Computed values

An In atom (bonded to 5 O; 3.87 Å from the defect) at interstitial H (charge -1; as H on metal; nearest metals Zn at 1.6 Å, Ga at 1.8 Å, Ga at 2.7 Å, In at 3.1 Å and Ga at 3.3 Å) in amorphous-phase InGaZnO$_{4}$ was studied in HSE06 on r2SCAN geometries (remark: such values missed their lab check, which had only other elements; a learned potential made the glass; usually not the lowest form at this charge), where its ¹¹⁵In C_Q equals -196 MHz. An In atom (bonded to 5 O at 2.06 to 2.25 Å) in amorphous-phase In$_{2}$O$_{3}$ (defect-free, melt-quenched sample 3) was studied in HSE06 on r2SCAN geometries (remark: such values missed their lab check, which had only other elements; a learned potential made the glass), where its ¹¹⁵In C_Q equals 316 MHz. Within LAK on r2SCAN geometries, an In atom (bonded to 5 O at 2.09 to 2.36 Å) in amorphous InGaZnO_x (In/Ga/Zn molar ratio 5/1/6) (defect-free, melt-quenched sample 3) (remark: such values missed their lab check, which had only other elements; a learned potential made the glass) is found to have a ¹¹⁵In C_Q of 215 MHz. An In atom (bonded to 5 O; 2.59 Å from the defect) at interstitial H (charge +1; as a hydroxyl; nearest metals In at 2.6 Å, In at 2.6 Å, In at 2.7 Å, In at 3.2 Å and In at 3.5 Å) in amorphous InGaZnO_x (In/Ga/Zn molar ratio 4/1/1) was studied in LAK on r2SCAN geometries (remark: such values missed their lab check, which had only other elements; a learned potential made the glass; the structure isn't a minimum in HSE06), where its ¹¹⁵In C_Q equals 259 MHz.